LAK ΔSCF on r²SCAN geometries gives a Ga atom (neighbours O at 1.84, 1.89, 2.03 and 2.09 Å; H at 1.62 Å; nearest metal Zn at 2.80 Å; 1.62 Å from the defect) at interstitial H (charge -1; as H on metal; nearest metals Ga at 1.6 Å, Zn at 2.0 Å, Ga at 2.6 Å, Zn at 3.1 Å and In at 3.2 Å) in InGaZnO₄ (amorphous, low density, 5.53 g/cm³) (remark: not checked against measurements; a learned potential made the glass; usually not the lowest form at this charge; without the cell's charged background, about 0.2 eV higher per unit of positive charge) a core-level Ga 2p binding-energy shift (relative to its element's mean in the defect-free film) of -0.30 eV.